DFT results

1. LaCuAlSi2 in I-4m2, tetragonal, (100)-oriented surface, 6.1 Å thick layer: r2SCAN surface energy per unit area 1.12 J/m²
2. Ag4Zn2Ga5 in C2/m, monoclinic, (110)-oriented surface, 8.7 Å thick layer: r2SCAN+SOC (remark: doubtful: it includes the strain energy of another functional's geometry) surface energy per unit area 0.66 J/m²
3. Ta3NbV in C2/m, (100) surface, 6.6 Å film: HSE06 (remark: doubtful: it includes the strain energy of another functional's geometry) surface energy per unit area 2.82 J/m²
4. scandium monotelluride (ScTe) in P63/mmc, hexagonal, (11-20)-oriented surface, 6.1 Å thick layer: HISS (remark: doubtful: it includes the strain energy of another functional's geometry) surface energy per unit area 0.68 J/m²
5. Zr3NO in R-3, rhombohedral, (0001)-oriented surface, 10.4 Å thick layer: HSE06 (remark: doubtful: it includes the strain energy of another functional's geometry) surface energy per unit area 1.76 J/m²
6. iron(II) niobate (FeNb2O6) in C2/m, monoclinic, (010)-oriented surface, 5.6 Å thick layer: PBEsol surface energy per unit area 0.87 J/m²
7. CoNi3Cu2 in Pmn21, orthorhombic, (100)-oriented surface, 4.9 Å thick layer: HSE06 (remark: doubtful: it includes the strain energy of another functional's geometry) surface energy per unit area 1.74 J/m²
8. Sc6In2O in Fm-3m, cubic, (111)-oriented surface, 15.4 Å thick layer: LDA (remark: doubtful: it includes the strain energy of another functional's geometry) surface energy per unit area 1.49 J/m²
9. magnesium boron nitride (Mg3BN3) in P4/mmm, tetragonal, (110)-oriented surface, 6.5 Å thick layer: HSE06 surface energy per unit area 0.76 J/m²
10. Sc4AsS3 in I4/mmm, tetragonal, (100)-oriented surface, 13.1 Å thick layer: r2SCAN+D3(BJ)-ATM surface energy per unit area 0.81 J/m²
11. Nb4WSi3 in I4/mcm, tetragonal, (101)-oriented surface, 11.2 Å thick layer: PET-OMat-S (machine-learned potential) surface energy per unit area 2.27 J/m²
12. AgTeI in C2/m, monoclinic, (010)-oriented surface, 8.4 Å thick layer: PET-MAD-S 1.6 (machine-learned potential) surface energy per unit area 0.32 J/m²
13. Ti5Te4 in I4/m, tetragonal, (110)-oriented surface, 7.1 Å thick layer: HISS (remark: doubtful: it includes the strain energy of another functional's geometry) surface energy per unit area 0.33 J/m²
14. KGeF3 in P21/m, (100) surface, 13.5 Å film: r2SCAN+SOC (remark: doubtful: it includes the strain energy of another functional's geometry) surface energy per unit area 0.17 J/m²
15. PtCuAl4 in C2/m, (001) surface, 21.1 Å film: SG4 (remark: doubtful: it includes the strain energy of another functional's geometry) surface energy per unit area 1.98 J/m²
16. TiRh8 in I4/mmm, tetragonal, (110)-oriented surface, 17.1 Å thick layer: PET-OMAD-S (machine-learned potential) surface energy per unit area 2.34 J/m²